First-principles data

crystal & system & functional & remark & result \\
\hline
Al(Me-amd)(C$_{2}$H$_{5}$)$_{2}$ on the Al/Co-terminated CoAl(110) surface & Me-amd: N,N'-dimethylacetamidinate & RPBE//rev-vdW-DF2 & the same calculation in rev-vdW-DF2 missed its lab check & ΔE$_{ads}$ (negative for stable adsorption) 0.35 eV; formation energy (reference phases: Al(s), CH$_{4}$(g), NH$_{3}$(g), H$_{2}$(g)) 7.91 eV \\
PH$_{3}$ on aminated m-HfO$_{2}$(001) with 3.8 nm⁻² of bridging NH$_{2}$ and 3.8 nm⁻² of bridging OH & 0.95 intact molecules per nm² & RPBE-D3//r2SCAN+rVV10 & not checked against measurements; the surface is metastable, as it has a lower form & binding energy to the surface (negative if bound) -0.39 eV \\
atomic H adsorbed on Si(111), with one OH on each top Si atom & coverage of 0.87 nm⁻² & HSE06-D3//r2SCAN+rVV10 & not checked against measurements; an idealized termination; a bond of the surface opens & binding energy to the surface (negative if bound) -1.06 eV; E$_{ad}$ referenced to 0.5 H$_{2}$ 1.21 eV \\
TiBr$_{4}$ adsorbed on hydroxylated monoclinic ZrO$_{2}$(-111) with 4.5 × 10¹⁴ bridging OH per cm² & 0.75 intact molecules per nm² & RPBE-D3//r2SCAN+rVV10 & not checked against measurements; a bond of the surface opens & binding energy to the surface (negative if bound) -2.17 eV \\
MoOI adsorbed on tetragonal MoSi$_{2}$(110) with mixed Mo/Si termination & - & rev-vdW-DF2 & this method missed its lab check & ΔE$_{ads}$ (negative for stable adsorption) -5.66 eV; formation energy (reference phases: Mo(s), HI(g), H$_{2}$O(g), H$_{2}$(g)) -2.23 eV \\
AlH$_{3}$(N(CH$_{3}$)$_{3}$)(ads) on W(110) & - & r2SCAN+rVV10//rev-vdW-DF2 & the same calculation in rev-vdW-DF2 missed its lab check & ΔE$_{ads}$ (negative for stable adsorption) -4.42 eV; formation energy (reference phases: Al(s), CH$_{4}$(g), NH$_{3}$(g), H$_{2}$(g)) -1.49 eV \\
B$_{2}$H$_{6}$ on the TiN(111) surface with a full monolayer of O substituting for the next N layer & 1.08 intact molecules per nm² & r2SCAN+rVV10 & not checked against measurements; an idealized termination & binding energy to the surface (negative if bound) -0.25 eV \\
iPrOH adsorbed on a free monolayer of MoS2 & 0.72 intact molecules per nm² & HSE06-D3//r2SCAN+rVV10 & not checked against measurements & binding energy to the surface (negative if bound) -0.41 eV \\
3-hexyne adsorbed on α-cristobalite SiO2(101) with 2.4 OSiMe3 and 2.4 OH per nm² & 0.61 intact molecules per nm² & RPBE-D3//r2SCAN+rVV10 & not checked against measurements; distant slab atoms move, so it may depend on the cell's size; one of several forms of this termination; at best metastable, as a reacted form is lower in r2SCAN+rVV10 & binding energy to the surface (negative if bound) -0.68 eV \\
SiH2I2 adsorbed on Si-terminated MnP-type RhSi(011) (axes b < a < c) & - & optB88-vdW//rev-vdW-DF2 & the same calculation in rev-vdW-DF2 missed its lab check; some starts fell apart, so it may be short-lived & ΔE$_{ads}$ (negative for stable adsorption) -0.83 eV; energy of formation from HI(g), SiH$_{4}$(g) and H$_{2}$(g) -2.19 eV \\
HBr on amorphous Al$_{2}$O$_{3}$ with 7.2 OH/nm² & 0.90 intact molecules per nm² & ωB97M-V//r2SCAN+rVV10 & not checked against measurements; one small patch, and a learned potential made the glass; the surface is metastable, as it has a lower form; at best metastable, as a reacted form is lower in r2SCAN+rVV10 & binding energy to the surface (negative if bound) -0.44 eV \\
BH3 adsorbed on β-Si3N4(0001) with 6.0 NH2 and 6.0 NH per nm² & coverage 0.67 per nm², intact & r2SCAN+rVV10 & not checked against measurements; counts from the monomer, though the vapour can be largely dimers & binding energy to the surface (negative if bound) -1.76 eV \\
atomic F on GaN(0001) with a 3:1 mix of OH and H$_{2}$O on the top-layer Ga atoms & coverage of 0.95 nm⁻² & ωB97M-V//r2SCAN+rVV10 & not checked against measurements; the slab has an unscreened polarization field; the surface is metastable, as it has a lower form; a bond of the surface opens & binding energy to the surface (negative if bound) -1.53 eV; E$_{ad}$ referenced to 0.5 F$_{2}$ -0.71 eV \\
adsorbed SiHBr$_{3}$ on Si-terminated Mo$_{3}$Si(110) & - & optB88-vdW//rev-vdW-DF2 & the same calculation in rev-vdW-DF2 missed its lab check; some starts fell apart, so it may be short-lived & ΔE$_{ads}$ (negative for stable adsorption) -0.66 eV; energy of formation from HBr(g), SiH$_{4}$(g) and H$_{2}$(g) -3.02 eV \\
atomic F adsorbed on bare zinc-blende ZnS(110) & coverage of 0.82 nm⁻² & ωB97M-V//r2SCAN+rVV10 & the same calculation in r2SCAN+rVV10 missed its lab check; a bond of the surface opens & binding energy to the surface (negative if bound) -2.61 eV; E$_{ad}$ referenced to 0.5 F$_{2}$ -1.80 eV \\
HfCl$_{4}$ on OH/H-terminated GaAs(110), one OH per top Ga and one H per top As & 0.74 intact molecules per nm² & RPBE-D3//r2SCAN+rVV10 & not checked against measurements; the surface is metastable, as it has a lower form; at best metastable, as a reacted form is lower in r2SCAN+rVV10 & binding energy to the surface (negative if bound) -1.33 eV \\
TaCl$_{5}$/AlN(0001) with NH$_{2}$ and NH$_{3}$ on the top-layer Al atoms in a 3:1 ratio & 1.00 intact molecules per nm² & rev-vdW-DF2//r2SCAN+rVV10 & not checked against measurements; the slab has an unscreened polarization field & binding energy to the surface (negative if bound) -0.52 eV \\
ZnMe2 adsorbed on hydroxylated wurtzite ZnO(10-10), with 3.0 terminal OH, 3.0 bridging OH and 3.0 H2O per nm² & 0.75 intact molecules per nm² & r2SCAN+rVV10 & not checked against measurements & binding energy to the surface (negative if bound) -0.62 eV \\
adsorbed AlHI$_{2}$ on Al-terminated RuAl(100) & - & rev-vdW-DF2 & this method missed its lab check & ΔE$_{ads}$ (negative for stable adsorption) -2.80 eV; formation energy referenced to solid Al and gas-phase HI and H$_{2}$ -4.23 eV \\
adsorbed AlClI$_{2}$ on Al-terminated Al$_{3}$Ti(110) & - & RPBE//rev-vdW-DF2 & the same calculation in rev-vdW-DF2 missed its lab check; some starts fell apart, so it may be short-lived & ΔE$_{ads}$ (negative for stable adsorption) -1.32 eV; formation energy (reference phases: Al(s), HCl(g), HI(g), H$_{2}$(g)) -4.06 eV \\
atomic F adsorbate on dimer-reconstructed Ge(100)-(2×1) carrying one Cl per dimer atom & coverage of 0.78 nm⁻² & rev-vdW-DF2//r2SCAN+rVV10 & not checked against measurements; a bond of the surface opens & binding energy to the surface (negative if bound) -3.46 eV; E$_{ad}$ referenced to 0.5 F$_{2}$ -2.28 eV \\
H2S adsorbed on fluorinated hexagonal La2O3(0001), with 15.0 F per nm² & 0.83 intact molecules per nm² & r2SCAN+rVV10 & not checked against measurements; one of several forms of this termination; the surface is metastable, as it has a lower form & binding energy to the surface (negative if bound) -0.52 eV \\
trifluoroacetylacetone (enol) adsorbed on bare Ir(111) & 0.98 intact molecules per nm² & r2SCAN+rVV10 & this method missed its lab check & binding energy to the surface (negative if bound) -1.96 eV \\
NH$_{2}$(ads) on clean Ru(0001) & 0.99 intact molecules per nm² & vdW-DF2 & the same calculation in r2SCAN+rVV10 missed its lab check & binding energy to the surface (negative if bound) -2.73 eV \\
atomic I adsorbed on Si-terminated TiSi(210) (axes b < c < a) & - & optB88-vdW//rev-vdW-DF2 & the same calculation in rev-vdW-DF2 missed its lab check & ΔE$_{ads}$ (negative for stable adsorption) -2.70 eV; E$_{f}$ (vs. HI(g), H$_{2}$(g)) -1.62 eV \\
cyclic fragment cyclo[C(CH$_{2}$CH$_{3}$)(SiCl$_{3}$)CHCHCHCH] on Ni-terminated δ-Ni$_{2}$Si(100), indexed with b < a < c & - & optB88-vdW//rev-vdW-DF2 & the same calculation in rev-vdW-DF2 missed its lab check & ΔE$_{ads}$ (negative for stable adsorption) -1.99 eV; energy of formation from CH$_{4}$(g), SiH$_{4}$(g), HCl(g) and H$_{2}$(g) 2.52 eV \\
1,3-butadiene adsorbed on bare Cu(111) & 1.14 intact molecules per nm² & vdW-DF2 & the same calculation in r2SCAN+rVV10 missed its lab check & binding energy to the surface (negative if bound) -0.38 eV \\
Co(CO)4 adsorbed on Co/Si-terminated CoSi(100) precovered with 20.5 Co per nm² & 1.17 nm² cell & rev-vdW-DF2 & this method missed its lab check on clean surfaces; an adsorbed state may be short-lived; it may split as it lands & ΔE$_{ads}$ (negative for stable adsorption) -4.56 eV \\
Al(C$_{2}$H$_{5}$)$_{2}$Cl* on Al/Ni-terminated NiAl(110) & - & rev-vdW-DF2 & this method missed its lab check & ΔE$_{ads}$ (negative for stable adsorption) -1.34 eV; formation energy (reference phases: Al(s), CH$_{4}$(g), HCl(g), H$_{2}$(g)) 0.39 eV \\
SiCl3F adsorbed on Si-terminated C49-TiSi2(021) (axes a < c < b) & - & rev-vdW-DF2 & this method missed its lab check & ΔE$_{ads}$ (negative for stable adsorption) -0.34 eV; energy of formation from HF(g), SiH$_{4}$(g), HCl(g) and H$_{2}$(g) -3.98 eV \\
BF$_{3}$ adsorbed on hydroxylated bixbyite Y$_{2}$O$_{3}$(111) with 3.1 × 10¹⁴ bridging OH per cm² & 0.52 intact molecules per nm² & r2SCAN+rVV10 & not checked against measurements & binding energy to the surface (negative if bound) -3.10 eV \\
Al(CH3CH(CH2)CH3)2(N(CH3)2) adsorbed on Al-terminated Al3Ta(110) & - & RPBE//rev-vdW-DF2 & the same calculation in rev-vdW-DF2 missed its lab check & ΔE$_{ads}$ (negative for stable adsorption) -0.19 eV; formation energy (reference phases: Al(s), CH$_{4}$(g), NH$_{3}$(g), H$_{2}$(g)) 8.29 eV \\